Calculated properties

ZnO (zinc oxide), Ag_Zn-Sn_Zn associate, charge +2, spin 1/2, about C1 symmetry, nucleus: Zn with 4 O at 1.96 to 1.98 Å, 3.44 Å from the atom with the most spin by PBEsol on HSE06 geometries (remark: the isotropic part lacks core polarization) → isotropic hyperfine coupling constant of ⁶⁷Zn -4.99 MHz, ⁶⁷Zn dipolar hyperfine coupling T (A∥ = a_iso + 2T) -1.27 MHz
beta-SiC, Zn_Si, 3C polytype, charge +1, spin 3/2, about Td symmetry, nucleus: Zn with 4 C at 2.07 Å, part of the defect, 2.07 Å from the atom with the most spin by DFT-HSE06 (remark: the isotropic part lacks core polarization) → isotropic hyperfine coupling constant of ⁶⁷Zn -50.8 MHz, ⁶⁷Zn dipolar hyperfine coupling T (A∥ = a_iso + 2T) 0.00 MHz